DFT results

- NbSn2Se2S4 (space group C2/m): HSE06+D3(BJ) ΔE_f -0.66 eV atom⁻¹
- W₃NbS₈ (space group No. 166): r2SCAN+D3(BJ) density ρ 6.783 g/cm^3, average distance from each atom to its closest neighbor 2.422 Å, a 6.469 Å, cell parameter along the c axis 18.26 Å, mean Nb–neighbor distance (6 nearest neighbors) 2.455 Å, mean W–neighbor distance (6 nearest neighbors) 2.419 Å